First-principles data

GeP$_{2}$S$_{6}$ (R3), at 300 K | r²SCAN+rVV10 | lattice contribution to the thermal conductivity parallel to a 8.4 W m⁻¹ K⁻¹ | lattice thermal conductivity along the b axis 8.4 W m⁻¹ K⁻¹ | lattice part of the thermal conductivity along c 1.9 W m⁻¹ K⁻¹
PdP$_{2}$O$_{7}$ (P2$_{1}$/c), at 300 K | r²SCAN | lattice contribution to the thermal conductivity parallel to a 6.0 W m⁻¹ K⁻¹ | lattice thermal conductivity along the b axis 5.7 W m⁻¹ K⁻¹ | lattice part of the thermal conductivity along c 8.7 W m⁻¹ K⁻¹
calcium bromapatite (Ca$_{5}$P$_{3}$O$_{12}$Br), at 300 K | r²SCAN | phonon thermal conductivity (κ$_{ph}$) 1.5 W m⁻¹ K⁻¹ | isotopically pure κ$_{ph}$ 1.5 W m⁻¹ K⁻¹ | polycrystalline lattice thermal conductivity (100 nm grain size) 1.4 W m⁻¹ K⁻¹ | thermal diffusivity of the lattice 0.67 mm²/s | constant-volume heat capacity 2.21 MJ/(m³ K) | heat-capacity-weighted anharmonic linewidth-to-frequency ratio in percent 4.8
CsRb3Se2 (Pmc21), at 300 K | r²SCAN+rVV10 | lattice contribution to the thermal conductivity parallel to a 0.45 W m⁻¹ K⁻¹ | lattice thermal conductivity along the b axis 0.54 W m⁻¹ K⁻¹ | lattice part of the thermal conductivity along c 0.44 W m⁻¹ K⁻¹
ZrHfMg$_{2}$N$_{4}$ (P2/m), at 300 K | r²SCAN | lattice contribution to the thermal conductivity parallel to a 9.6 W m⁻¹ K⁻¹ | lattice thermal conductivity along the b axis 15 W m⁻¹ K⁻¹ | lattice part of the thermal conductivity along c 13 W m⁻¹ K⁻¹
Sm3NiAlS7 (P63), 300 K | r²SCAN | lattice contribution to the thermal conductivity parallel to a 1.4 W m⁻¹ K⁻¹ | lattice thermal conductivity along the b axis 1.4 W m⁻¹ K⁻¹ | lattice part of the thermal conductivity along c 2.5 W m⁻¹ K⁻¹
GaFeZnO$_{4}$ (Imma), at 600 K | r²SCAN+U | phonon thermal conductivity (κ$_{ph}$) 9.1 W m⁻¹ K⁻¹ | isotopically pure κ$_{ph}$ 9.2 W m⁻¹ K⁻¹ | polycrystalline lattice thermal conductivity (100 nm grain size) 5.4 W m⁻¹ K⁻¹ | thermal diffusivity of the lattice 2.5 mm²/s | constant-volume heat capacity 3.65 MJ/(m³ K) | heat-capacity-weighted anharmonic linewidth-to-frequency ratio in percent 3.9
Al$_{2}$BiSe$_{4}$ (P4/nnc), at 600 K | r²SCAN+rVV10 | phonon thermal conductivity (κ$_{ph}$) 1.6 W m⁻¹ K⁻¹ | isotopically pure κ$_{ph}$ 1.7 W m⁻¹ K⁻¹ | polycrystalline lattice thermal conductivity (100 nm grain size) 1.2 W m⁻¹ K⁻¹ | thermal diffusivity of the lattice 1.1 mm²/s | constant-volume heat capacity 1.50 MJ/(m³ K) | heat-capacity-weighted anharmonic linewidth-to-frequency ratio in percent 2.8